{"formula": "A-type La₂O₃", "case": "hafnium substitutional on lanthanum paired with an oxygen vacancy defect, charge 0, spin 1/2, on the O site with 4 La at a mean 2.39 Å, about Cs symmetry, nucleus: La with 7 O at 2.36 to 2.69 Å, 3.9 Å from the atom with the most spin, mean of 2 alike", "xc": "r2SCAN on HSE06 geometries", "remark": "hardly checked against measurements for such a metal; this charge is never the stable one; the orbital term is left out, and may be large; the isotropic part lacks core polarization", "isotropic ¹³⁹La hyperfine coupling a [MHz]": 7.24, "axial ¹³⁹La hyperfine coupling b (A∥ = a + 2b) [MHz]": 0.42}